Task: estimate the PBEsol result for ScInGa2O6 (space group R3) (+2.25% biaxial strain in the (0001) plane).
Answer: relative change in the (0001) interplanar spacing -1.952 %

Task: estimate the PBEsol result for Cd2Hg2Se3Te (space group Pm, No. 6).
Answer: formation energy per atom -0.34 eV per atom

Q: What does GFN1-xTB (tight binding) give for SnSi5N8 (space group Pm)?
A: The orientationally averaged effective hole mass (harmonic average) is 2.170 mₑ, the Hill-averaged shear modulus GH is 73.44 GPa, the VRH Young's modulus is 188.9 GPa, the ν (Hill average) is 0.286 and the calculated Vickers hardness (empirical relation) is 11.09 GPa.

Q: What does PBEsol give for Ti2NbN3 (space group P-3m1, No. 164) (ε_biax = -1% in the (0001) plane)?
A: The DOS near EF (about ±0.2 eV) is 0.450 states/eV per atom.

Task: estimate the WC result for Hf3ScTi4Si8 (space group Pm, No. 6) (remark: doubtful: the average over energy may be far from the value at the Fermi level itself, and can even change the other way).
Answer: DOS near EF (about ±0.4 eV) 0.397 states/eV per atom

Q: What does PBE give for Nd4FeHg (space group F-43m, No. 216)?
A: The formation energy per atom is -0.12 eV per atom.

Q: What does rev-vdW-DF2 give for Sn3PtSe8 (space group C2/m, No. 12) (ε_biax = -0.5% in the (001) plane)?
A: The atomic volume is 24.8 Å3/atom.

Q: What does GFN1-xTB (tight binding) give for SnSi7C8 (space group Cm, No. 8) (at 3 GPa)?
A: The atomic volume is 11.3 Å3/atom.